Formula; Space group; Case; Theory; Remark; Formation energy E_f [eV]
Au2CuZn4; R-3m, no. 166; neutral copper antisite on the zinc site (13-fold site), 28-atom cell, from the pure elements; OFR2; doubtful: it includes the strain energy of another functional's geometry; 0.3
BaBiCu; P63/mmc, no. 194; neutral barium vacancy, 24-atom cell, from the pure elements; r²SCAN; -; 3.7
Ta3Nb2TiC6; P1; neutral C vacancy (site 5 of 6), 24-atom cell, from the pure elements; PBEsol; doubtful: it relaxed to a cell whose proportions differ from the given one's by over 8%; 0.6
C6Hf7N2Ta; Cm, no. 8; neutral hafnium vacancy (site 6 of 7), 48-atom cell, from the pure elements; PET-OMAD-S (machine-learned potential); -; 8.0
Ba3GaO5; I4/mcm, no. 140; neutral barium vacancy (8-fold site), 36-atom cell, from the pure elements; PBEsol; -; 8.5
CuHf4Si; P4/mcc, no. 124; neutral hafnium vacancy, 24-atom cell, from the pure elements; r²SCAN; -; 3.4
MgLaGa2Al; I-4m2; neutral Al-on-Mg antisite, 25-atom cell, from the pure elements; BLYP; doubtful: it includes the strain energy of another functional's geometry; -0.1
In2ScZr9; P4/mmm, no. 123; neutral zirconium antisite on the indium site, 24-atom cell, from the pure elements; AM05; doubtful: it includes the strain energy of another functional's geometry; 1.5
P3Ti5; P63/mcm, no. 193; neutral titanium vacancy (5-fold site), 32-atom cell, P-rich; PBEsol; -; 0.5
As3Ga2In; Pmm2, no. 25; neutral gallium vacancy (site 2 of 3), 24-atom cell, from the pure elements; MS0; doubtful: it includes the strain energy of another functional's geometry; 3.3
Mg3HgS4; Cmmm; neutral S-on-Hg antisite, 32-atom cell, from the pure elements; PBEsol; -; 1.6
H3OBr; -; neutral H vacancy in a sheet, 35-atom cell, from the pure elements; PBEsol; -; 2.4